Calculated properties

AgSb2S4 (space group R-3m) | LDA | density of states N(E) averaged over approximately EF ± 0.2 eV: 0.442 states/eV per atom
ScZr2Ag3Al3 (space group Amm2) | HSE06 | formation energy from the elements: -0.31 eV per atom